[HISS] regular Al–Sn bond near the a-Al2O3/SnO(001) interface, 0.7 Å into the SnO from interface 1, total charge 0, reaction: Al-Sn + HF → Al-F + H-Sn (remark: one path at one site in one model; may include a change elsewhere in the stack; not checked against measurements): energy of the initial state relative to the neutral site alone and HF in the gas = -0.19 eV
[optB88-vdW//rev-vdW-DF2] *Al(C2H5)2Cl → *Al(C2H5)Cl + *C2H5 on the Al-terminated (100) facet of NiAl (remark: the same calculation in rev-vdW-DF2 missed its lab check): activation barrier from the adsorbed reactant = 0.20 eV, energy of the transition state relative to the gas-phase reactant = -1.94 eV
[r²SCAN] Ga-Zn-O in the amorphous phase (Ga:Zn at. ratio 2:1), Zn atom (bonded to 4 O; 3.85 Å from the defect) at an O vacancy with one H 3.0 Å away (charge -1; as H on metal; the missing O was bonded to 2 Ga and 2 Zn; the metals nearest to the vacant site are Ga at 1.1 Å, Ga at 1.7 Å, Zn at 2.5 Å, Ga at 3.2 Å and Zn at 3.4 Å) (remark: such values missed their lab check; a learned potential made the glass; metals trap two of the electrons; includes a lasting rearrangement of the glass): quadrupole coupling C_Q of ⁶⁷Zn = 37.7 MHz, field-gradient asymmetry η = 0.36
[ωB97M-V//ωB97X-D3(BJ)] an intermediate of the gas-phase insertion TiBr4 + GeH2 → Ti(GeH2Br)Br3, singlet, with both the old and the new bonds, off the path (remark: not checked against measurements): enthalpy at 298 K relative to the separated reactants = -100.7 kJ/mol
[HSE06] hafnon (HfSiO4), Y-on-Hf substitution, charge 0, spin 1/2, about C1 symmetry, nucleus: Hf with 8 O at 2.04 to 2.29 Å, 2.11 Å from the atom with the most spin (remark: the defect's images may have set the spin's place; the isotropic part lacks core polarization): isotropic ¹⁷⁷Hf hyperfine coupling a = -18.1 MHz, axial ¹⁷⁷Hf hyperfine coupling b (A∥ = a + 2b) = -0.67 MHz
[r²SCAN] amorphous indium gallium zinc oxide with an atomic ratio of In:Ga:Zn = 5:1:3, Ga atom (neighbours O at 1.81, 1.82 and 1.85 Å; H at 1.65 Å; nearest metal Zn at 3.07 Å; 1.65 Å from the defect) at an O vacancy holding one H (charge +1; as H on metal; the missing O was bonded to 1 In, 1 Ga and 1 Zn; nearest metals Ga at 1.7 Å, Zn at 1.8 Å, In at 2.3 Å, Zn at 3.4 Å and In at 3.5 Å) (remark: such values missed their lab check; a learned potential made the glass): quadrupole coupling C_Q of ⁷¹Ga = 14.6 MHz, field-gradient asymmetry η = 0.85
[HSE06] monoclinic Ga2O3, Zn-on-Ga substitution, gallium site having 4 oxygen neighbours, mean distance 1.84 Å, excess of spin-up over spin-down worth 2 μB at charge +1 and 1 μB at charge 0, charge 0 relaxed to a metastable form (remark: such values missed their lab check): effective phonon energy (charge +1, along the +1/0 configuration coordinate) = 34 meV, relaxation energy (charge 0, from the geometry of charge +1) = 1.31 eV, Huang Rhys factor (charge 0, from the geometry of charge +1) = 30, effective phonon energy (charge 0, along the +1/0 configuration coordinate) = 39 meV
[r²SCAN] HfO2 (Pca21), Si-on-Hf substitution complexed with a vacancy on the O sublattice, charge +2, at a 3-fold site of O, C1 symmetry, atom: the defect's Si, with 4 O as neighbours (remark: the structure may be metastable in r2SCAN): on-site force constant (stiffest axis, with all other atoms held) = 37.4 eV/Å², on-site force constant (middle axis, with all other atoms held) = 34.7 eV/Å², on-site force constant (softest axis, with all other atoms held) = 28.7 eV/Å²
[HISS] regular Si-N bond near the interface of nitrided SiO2 on the polar faces of 4H-SiC, 0.3 Å into the amorphous SiO2 from interface 1, the Si face, (0001), of 4H-SiC against nitrided SiO2, total charge 0, reaction: Si-N + NH3 → Si-NH2 + H-N (remark: one path at one site in one model; more than one step, with one saddle converged; not checked against measurements): energy of the transition state relative to the neutral site alone and NH3 in the gas = 3.41 eV
[harmonic transition-state theory on optB88-vdW//rev-vdW-DF2] dissociation of adsorbed Co(CH2CHCH2)(CO)3 into adsorbed Co(CH2CHCH)(CO)3 and H on Co/Si-terminated CoSi(100) with 20.5 preadsorbed Co atoms per nm², 1.56 nm² surface supercell (remark: the same calculation in rev-vdW-DF2 missed its lab check on clean surfaces' barriers; an adsorbed state may be short-lived; it may split as it lands; DFT didn't follow the whole path; may be too fast, as any rise to the separated fragments isn't counted): log10 of the forward rate constant in s⁻¹ (200 °C) = 4.4, log10 of the forward rate constant in s⁻¹ (300 °C) = 6.0, log10 of the forward rate constant in s⁻¹ (400 °C) = 7.1
[HSE06] 3C-SiC (F-43m), vanadium-on-C substitution, +1 charge state with 2 unpaired electrons, V displaced to an interstitial-like position next to a vacancy: distance from V to Si (the 2nd to 3rd nearest Si among the neighbors of V and of its starting site) = 2.22 Å, stretching force constant between V and Si (the 2nd to 3rd nearest Si among the neighbors of V and of its starting site) = 16.7 eV/Å², distance from V to Si (the 4th nearest Si among the neighbors of V and of its starting site) = 3.00 Å, stretching force constant between V and Si (the 4th nearest Si among the neighbors of V and of its starting site) = -1.4 eV/Å²
[harmonic transition-state theory on rev-vdW-DF2] HCOOH(ads) → CHOH(ads) + O(ads) on Mo(321) at a (CH3)3CN precoverage of 3.0 nm⁻², 1.67 nm² surface supercell (remark: this method missed its lab check on clean surfaces' barriers; the layer rearranges into a lower form than its reference; the layer has a lower arrangement that the search missed; counts from the reactant's rearranged layer; the search may have missed a lower arrangement of the layer): log10 of the forward rate constant in s⁻¹ (200 °C) = 10.3, log10 of the forward rate constant in s⁻¹ (300 °C) = 10.8, log10 of the forward rate constant in s⁻¹ (400 °C) = 11.2, log10 of the backward rate constant in s⁻¹ (300 °C, per site at unit coverages) = -1.2